Calculations on a Hf4CuGa(101) slab (space group P4/mcc) (4.0-Å-thick slab) with HSE06 hybrid DFT yield a DOS within ~0.2 eV of EF of 0.585 states/eV per atom.
With r2SCAN+D3(BJ)-ATM, we obtain for a Sc5SiTe4(100) slab (space group I4/m) (18.2-Å-thick slab) (remark: doubtful: it includes the strain energy of another functional's geometry) an E_surf of 1.0 J/m2.
Calculations on PdAg3 (space group Pmmn) with DFT (PBEsol) yield a volume per atom of 16 Å³ per atom.
Calculations on TaMo6 (space group R-3m) with DFT-LDA (remark: doubtful: it includes the strain energy of another functional's geometry) yield a heat of formation of -0.1 eV atom⁻¹.